When the reaction SiH3CH3(g) → SiH2CH3* + H* (dissociative adsorption) at the two atoms of one dimer (bare Si and bare Si) on clean Si(001)-(2×1) surface with a nearby Ga atom in the nearest equivalent top site without a bond to the reaction site (surface supercell of 2.36 nm²) is calculated with r2SCAN+rVV10, the d(Si–Si) at the TS (bond formed) is 2.82 Å, the R(H-Si) in the transition-state geometry, new bond is 1.59 Å, the d(Si–H) at the TS (bond cleaved) is 1.73 Å and the lower bound on the size of the imaginary frequency along the reaction coordinate at the TS is 138 cm^-1.
When the reaction SiH4(g) → SiH3* + H* (dissociative adsorption) at two neighbouring rebonded atoms at a step's foot (bare Si and bare Si) on Si(001)-(2×1):H surface with SB steps of the rebonded type, bare only at the reaction site (surface supercell of 4.73 nm²) is calculated with r2SCAN+rVV10, the d(Si–Si) at the TS (bond formed) is 3.04 Å, the R(H-Si) in the transition-state geometry, new bond is 2.14 Å, the d(Si–H) at the TS (bond cleaved) is 1.56 Å and the lower bound on the size of the imaginary frequency along the reaction coordinate at the TS is 274 cm^-1.
We ran r2SCAN+rVV10 on the reaction SiHCl3(g) → SiHCl2* + Cl* (dissociative adsorption) at the two atoms of one dimer (bare Si and bare Si) on otherwise H-terminated Si$_{0.75}$Ge$_{0.25}$(001)-(2×1) (surface supercell of 2.41 nm²) (remark: one random arrangement of the alloy) and found that its d(Si–Si) at the TS (bond formed) is 3.09 Å, its R(Cl-Si) in the transition-state geometry, new bond is 2.42 Å, its d(Si–Cl) at the TS (bond cleaved) is 2.16 Å and its lower bound on the size of the imaginary frequency along the reaction coordinate at the TS is 101 cm^-1.
When the reaction Si2H6(g) → SiH3* + SiH3* (dissociative adsorption) at the two atoms of one dimer (bare Si and bare Si) on hydrogen-covered Si(001)-(2×1) surface, apart from the reaction site, with one phosphorus atom in the nearest equivalent top-layer site that has no bond to the reaction site (P site unoccupied by H, 2.36 nm² periodic cell) is calculated with r2SCAN+rVV10, the Si-Si distance at the transition state (a bond that the reaction forms, shorter of two) is 2.56 Å, the Si-Si distance at the transition state (a bond that the reaction forms, longer of two) is 2.93 Å, the d(Si–Si) at the TS (bond cleaved) is 2.43 Å and the lower bound on the size of the imaginary frequency along the reaction coordinate at the TS is 217 cm^-1.
When the reaction SiH3CH3(g) → SiH2CH3* + H* (dissociative adsorption) at the two atoms of one dimer (bare Si and bare Si) on clean Ge(001)-(2×1) with its surface layer replaced by Si (surface supercell of 2.56 nm²) is calculated with r2SCAN+rVV10, the d(Si–Si) at the TS (bond formed) is 2.83 Å, the R(H-Si) in the transition-state geometry, new bond is 1.60 Å, the d(Si–H) at the TS (bond cleaved) is 1.73 Å and the lower bound on the size of the imaginary frequency along the reaction coordinate at the TS is 140 cm^-1.
When the reaction Si2H6(g) → SiH3* + SiH3* (dissociative adsorption) at the two atoms of one dimer (bare Si and bare Si) on Si(001)-2×1 with H background coverage around the reaction site and one Sb atom just beneath that site (surface supercell of 2.36 nm²) is calculated with r2SCAN+rVV10, the Si-Si distance at the transition state (a bond that the reaction forms, shorter of two) is 2.62 Å, the Si-Si distance at the transition state (a bond that the reaction forms, longer of two) is 2.83 Å, the d(Si–Si) at the TS (bond cleaved) is 2.48 Å and the lower bound on the size of the imaginary frequency along the reaction coordinate at the TS is 225 cm^-1.
When the reaction SiHCl3(g) → SiHCl2* + Cl* (dissociative adsorption) at two neighbouring atoms of a step's edge (bare Si and bare Si) on 4H-SiC(000$\bar{1}$) with single-bilayer steps and hydrogen passivation everywhere but the reaction site (surface supercell of 2.62 nm²) is calculated with r2SCAN+rVV10 (remark: its electronic state is in doubt), the d(Si–Si) at the TS (bond formed) is 3.09 Å, the R(Cl-Si) in the transition-state geometry, new bond is 3.18 Å, the d(Si–Cl) at the TS (bond cleaved) is 2.06 Å and the lower bound on the size of the imaginary frequency along the reaction coordinate at the TS is 330 cm^-1.